Crystal, Space group, Functional, Superconducting temperature by isotropic Eliashberg theory [K]
Y3InN2, P6_3/mmc, isotropic Eliashberg theory in r2SCAN, 1.1
ZrTi3N4, Cmmm, isotropic Eliashberg theory in r2SCAN, 13.1